Calculations on zirconium orthogermanate (space group I41/amd, no. 141) with DFT-HSE06 yield a computed band-gap energy of 6.4 eV. With DFT-r2SCAN, we obtain for TaTi (space group P-6m2, no. 187) ((1,1) superlattice) a V/N of 18 Å^3/atom.